{"formula": "HfSiO4", "sg": "I41/amd", "case": "Fe on Hf's site, charge 0, spin 3, about C1 symmetry, nucleus: Si with 4 O at 1.59 to 1.67 Å, 3.28 Å from the atom with the most spin", "xc": "r2SCAN on HSE06 geometries", "remark": "the ground state is unsure", "Voronoi spin population of the atom [electrons]": -0.011}
{"formula": "GaAs(110) clean surface", "case": "reaction CCl4(g) → CCl3* + Cl* (dissociative adsorption; CCl3 goes to the As atom and Cl to the Ga atom) at two top atoms that face each other across a trough (bare Ga and bare As), periodic surface cell, 1.35 nm²", "xc": "r2SCAN+rVV10", "ZPE shift of the initial-state adsorption energy (before reaction) [eV]": 0.01, "ZPE correction to the reaction energy, separated reactants → product [eV]": 0.01}
{"formula": "HF-mediated scission of the Si–O bond of Si(CH2OH)(OH)2-OSiH3, a cluster model of a low-κ film or a silane monolayer, in water", "case": "3 additional explicit H₂O, etchant at 1 mol L⁻¹, associative reaction path", "xc": "ωB97M-V/C-PCM//B3LYP-D4", "remark": "this method missed its lab check", "Gibbs free energy of the product complex relative to the separated reactants at 25 °C [kJ/mol]": 11.0}
{"formula": "amorphous phase of In-Ga-Zn-O with 1:1:4 cation stoichiometry", "case": "hydroxyl's O at interstitial H (charge +1)", "xc": "r2SCAN with half a core hole", "remark": "such values missed their lab check; a learned potential made the glass; most sites include a lasting rearrangement of the glass", "site-to-site variation in the centroid shift of the oxygen K-edge absorption spectrum (1σ, 23 sites) [eV]": 0.23, "shift in the centre of gravity of the O K-edge absorption with respect to the same atom in the absence of the defect, mean across the 4 sites with 1 Ga and 2 Zn bonded neighbours [eV]": 1.34, "shift in the centre of gravity of the O K-edge absorption with respect to the same atom in the absence of the defect, mean across the 6 sites with 1 In and 2 Zn bonded neighbours [eV]": 1.48, "per-atom defect-induced shift of the O K-edge centroid, averaged over the 5 O sites coordinated by 3 Zn [eV]": 1.20}
{"formula": "Ga vacancy near the interface of a HfO2 layer on a GaN(0001) substrate", "case": "depth 0.9 Å in GaN, interface 1 = Ga-polar (0001) GaN meeting HfO2, 3 N + 1 O nearest neighbours", "xc": "DFT (r2SCAN)", "remark": "one site in one model; a metastable level in HSE06; includes a wider rearrangement of the stack; the same calculation in HSE06 missed its lab check", "energy of the 0/-1 transition level relative to the valence-band edge of GaN [eV]": 0.56}
{"formula": "polar Pca2₁ ZrO2 containing Nd on 6.25% of cation sites together with compensating O-site vacancies on 1.56% of O sites", "case": "film orientation (001), -2% biaxial strain, single quasi-random Zr30Nd2O63 supercell, lowest unconstrained path located for switching 32 formula units", "xc": "HSE06 on r2SCAN+rVV10 geometries", "remark": "4f levels left out", "calculated band gap E_g (at the transition state) [eV]": 5.10}
{"formula": "aqueous cleavage of the Si-O bond of Si-OH at a corner of the cage Si4O6, whose other corners bear H (a cluster model of SiO2) by F⁻", "case": "3 additional explicit water molecules, 1 M etchant, associative pathway, not the lowest path found", "xc": "ωB97M-V/SMD//B3LYP-D4", "remark": "this method missed its lab check", "activation free energy at 25 °C (largest rise from the reactants or any earlier minimum) [kJ/mol]": 115.5}
{"formula": "amorphous phase of In-Ga-Zn-O with 1:2:1 cation stoichiometry", "case": "O atom (bonded to 2 Ga and 1 Zn; 3.10 Å from the defect) at interstitial H (charge -1; as H on metal; nearest metals Ga at 1.6 Å, Ga at 2.7 Å, Zn at 2.7 Å, Zn at 3.0 Å and Zn at 3.3 Å)", "xc": "DFT (r2SCAN)", "remark": "not checked against measurements; a learned potential made the glass; usually not the lowest form at this charge; without the cell's charged background, about 0.2 eV higher per unit of positive charge; with the core hole its sign may differ", "initial-state contribution to the O 1s binding energy shift from the average over O atoms in the defect-free film [eV]": -0.10, "O 1s BE shift (initial state only, same atom, defective minus pristine) [eV]": -0.24}
{"formula": "Si(100)-(2×1), with one NH2 and one H on each dimer, and every NH2 on the same side of the row", "case": "surface Si atom (bonded to 2 Si, and to F and N of the adsorbate; 3.0 Å below the adsorbate-free surface's top heavy atom) beside reacted NF3 (split into N (on Si) and 3 × F (on Si)), coverage 0.85 per nm²", "xc": "r2SCAN on r2SCAN+rVV10 geometries", "remark": "other products may be lower", "Bader effective charge of silicon in the ground state [e]": 1.53, "atoms-in-molecules (AIM) charge on Si with the core vacancy present and its charge counted [e]": 0.78}
{"formula": "amorphous Ga-Zn oxide (Ga:Zn = 2:1)", "case": "O atom (neighbours Ga at 1.80 Å (which has 4 O), Ga at 1.81 Å (4 O), Zn at 1.94 Å (4 O); 2.79 Å from the defect) at an O vacancy (charge +2; the missing O was bonded to 2 Ga and 1 Zn; nearest metals Zn at 2.2 Å, Ga at 2.7 Å, Ga at 3.3 Å, Ga at 3.5 Å and Zn at 3.5 Å)", "xc": "HSE06 on r2SCAN geometries", "remark": "such values missed their lab check; a learned potential made the glass", "¹⁷O QCC (C_Q) [MHz]": 5.11, "quadrupolar asymmetry parameter η_Q": 0.43}
{"formula": "monoclinic P21/c ZrO2 with 12.5% cation-site Gd doping and 3.12% of O sites vacant for charge compensation", "case": "lattice-matched to the polar phase's (001) plane under +2% biaxial strain, own minimum-energy orientation, cation disorder from a single Zr28Gd4O62 SQS", "xc": "DFT (LDA)", "remark": "not checked against measurements; a more distorted form of the stress-free polar phase is lower", "total energy relative to the ferroelectric orthorhombic (Pca2_1) film [meV per formula unit]": -57.0}
{"formula": "rutile TiO2", "sg": "P42/mnm", "case": "Al on Ti's site next to interstitial H, charge -1, spin 1/2, about C1 symmetry, nucleus: O with 3 Ti at 1.87 to 2.03 Å, 2.03 Å from the atom with the most spin, the higher in isotropic coupling's size of 2 such", "xc": "DD-PBE0 on HSE06 geometries", "a_iso(¹⁷O) [MHz]": 5.16, "anisotropic ¹⁷O hyperfine coupling constant b (A∥ = a + 2b) [MHz]": -2.39, "¹⁷O quadrupolar coupling constant C_Q [MHz]": 1.25, "Voronoi spin population of the atom [electrons]": 0.013}
{"formula": "near-interface O vacancy complexed with 2 F atoms at o-Hf0.5Zr0.5O2(100)/a-Al2O3", "case": "a-Al2O3 side of interface 1, d = 0.0 Å", "xc": "TASK", "remark": "one site in one model; the same calculation in HSE06 missed its lab check", "CTL (0/-2) relative to the o-Hf0.5Zr0.5O2 VBM [eV]": 4.98}
{"formula": "reaction Rh(cyclo[CH2CH2CHCHCH2CHCHCH])(Cp)* → Rh(Cp)* + cyclo[CH2CH2CHCHCH2CHCHCH]* on Rh(100)", "xc": "harmonic transition-state theory on rev-vdW-DF2", "remark": "this method missed its lab check on barriers; close to its periodic image, so may depend on the cell's size; DFT didn't follow the whole path; an earlier saddle may be higher", "300 °C reverse rate constant per site at unit coverages, log10(k/s⁻¹)": 3.1}
{"formula": "beta-Si3N4", "sg": "#176", "case": "defect pair of a hydrogen interstitial defect and germanium at the silicon position, overall spin moment 1 μB when the defect charge is -2, 0 μB when it is -3, metastable arrangement when it is -2", "xc": "DFT (r2SCAN)", "remark": "it has rearranged away from the named sites; one charge is never the lowest (negative U); the pair isn't bound at some charges; such values missed their lab check", "relaxation energy in charge state -2, from the equilibrium geometry of charge state -3 [eV]": 1.34, "S (q = -2, from the q = -3 geometry)": 37, "effective phonon energy ħΩ in charge state -2, along the -2/-3 configuration coordinate [meV]": 32, "relaxation energy in charge state -3, from the equilibrium geometry of charge state -2 [eV]": 1.45, "S (q = -3, from the q = -2 geometry)": 43, "effective phonon energy ħΩ in charge state -3, along the -2/-3 configuration coordinate [meV]": 30}
{"formula": "Sn-decorated Σ3(112)/[1-10] STGB in fcc-Ir", "case": "on Ir sites, solute coverage 1.38 atoms/nm²", "xc": "r2SCAN + Landauer transport", "remark": "this method missed its lab check on pure metals' clean boundaries; may not be converged", "Δγ_GB (specific resistance change from the clean GB) [fΩ m²]": 0.067, "specific resistance [fΩ m²]": 0.642, "mean electron reflection probability [%]": 56.1, "Landauer conductance per unit area [×10¹⁵ S/m²]": 0.8744}
{"formula": "TaB2", "sg": "P6/mmm", "case": "interstitial Ni", "xc": "RPBE on r2SCAN geometries", "remark": "not checked against measurements; it pushes an atom of B off its site", "solution energy of Ni relative to bulk Ni [eV]": 4.04}
{"formula": "unsupported (101) nanosheet comprising 8 cationic layers of orthorhombic Pca21-Hf0.5Zr0.5O2", "case": "polarization along the c axis, alternating Hf/Zr layers, coverage of 3 HF per 37 Å² on each surface", "xc": "LDA on r2SCAN+rVV10 geometries", "remark": "not checked against measurements; includes the effect of the field from its faces' net charge; it may have no barrier to the lower form; only metastable", "surface excess energy per unit area relative to the parent crystal and gaseous HF at 0 K, averaged over both sides [J m-2]": -0.799, "excess energy over the bulk monoclinic (P21/c) polymorph and free HF molecules at 0 K [meV per cation]": -186.0}
{"formula": "Q³ α-cristobalite SiO2(101) surface (4.9 SiOH nm⁻²)", "case": "gain peak (mostly the O-H stretch of OH bonded to Hf) in the infrared difference spectrum (after less before, reacting groups only, field normal to the surface, 20 cm-1 line width) of the step Hf-O-H* + AlMe3 → Hf-O-AlMe2* + CH4 (earlier: HfCl4 binds at O-H and loses Cl as HCl, then H2O replaces the grafted group's Cl with OH, releasing HCl (three times)), supercell cross-section 1.6 nm²", "xc": "r2SCAN+rVV10", "remark": "not checked against measurements; the product may have lower forms", "IR intensity gained per cell (single-line equivalent at equal height) [km/mol]": 53}
{"formula": "amorphous In-Ga-Zn oxide (In:Ga:Zn = 10:1:1)", "case": "O atom (bonded to 2 In and 1 Ga; 3.24 Å from the defect) at an O vacancy (charge 0; the missing O was bonded to 2 In and 1 Ga; nearest metals In at 1.7 Å, Ga at 1.8 Å, In at 2.6 Å, Zn at 3.7 Å and Ga at 3.8 Å)", "xc": "LAK on r2SCAN geometries", "remark": "such values missed their lab check; a learned potential made the glass", "¹⁷O QCC (C_Q) [MHz]": -4.23}
{"formula": "N on O's site near the interface of SiO2 on Si(001)", "case": "0.3 Å into the Si from interface 2, at a site bonded to 2 Si, Fermi level at the VBM of Si, against N2 molecules and O2 molecules", "xc": "hybrid DFT (HSE06)", "remark": "one site in one model; not checked against measurements", "formation energy, charge state 0 [eV]": 4.25, "formation energy, charge state -1 [eV]": 4.60}
{"formula": "amorphous InGaO_x (In/Ga = 1/2)", "case": "O atom (bonded to 2 Ga; to 3 Ga without the defect; 2.77 Å from the defect) at an O vacancy with one H 3.4 Å away (charge +1; as H on metal; the missing O was bonded to 1 In and 3 Ga; the metals nearest to the vacant site are Ga at 1.8 Å, Ga at 2.0 Å, Ga at 2.2 Å, In at 2.7 Å and Ga at 3.3 Å)", "xc": "DFT (r2SCAN)", "remark": "not checked against measurements; a learned potential made the glass; without the cell's charged background, about 0.2 eV higher per unit of positive charge; with the core hole its sign may differ", "initial-state contribution to the O 1s binding energy shift from the average over O atoms in the defect-free film [eV]": -0.47, "O 1s BE shift (initial state only, same atom, defective minus pristine) [eV]": -0.35}
{"formula": "diamond (Fd-3m) with 1.56% of the C atoms replaced by Ge (2.8×10²¹ cm⁻³)", "case": "neutral dopants in a periodic supercell, undoped r2SCAN lattice parameters, without SOC", "xc": "DFT (r2SCAN)", "remark": "not checked against measurements", "VBM shift upon doping, with host-core alignment [eV]": 0.208, "retained spectral weight at the valence band maximum (VBM) [%]": 89, "Ge-projected weight of the valence-band edge [%]": 5.8, "conduction-band shift ΔE_c relative to the undoped crystal, aligned at the host cores [eV]": -0.019, "fraction of spectral weight preserved at the conduction band edge [%]": 96, "atom-projected weight of Ge at the conduction band edge E_C [%]": 3.6}
{"formula": "hydroxylated hexagonal La2O3(0001), with 10.0 OH per nm²", "case": "Cl atom (in Cl4Ta; bonded to Ta; one of 4 alike) of the adsorbed product of the step O-H* + TaCl5 → O-TaCl4* + HCl, coverage 0.83 per nm²", "xc": "r2SCAN ΔSCF on r2SCAN+rVV10 geometries", "remark": "its lab check passed, but had no case like this; one of several forms of this termination; the surface is metastable, as it has a lower form; the product may have lower forms; a little less sure, as it converged slowly", "Cl 2p3/2 BE (vs. E_vac of the adsorbate-free surface, one-point calibration to experiment) [eV]": 203.71}